First-principles data

formula & space group & case & method & calculated minimum direct band gap [eV] & measured \\
\hline
cubic barium stannate & No. 221 & at a pressure of 2 GPa & WC & 1.360 & BaSnO3 (Pm-3m) at ambient pressure: smallest direct gap = 3.5 eV (single crystal, onset of direct absorption, approximate, ellipsometry) \\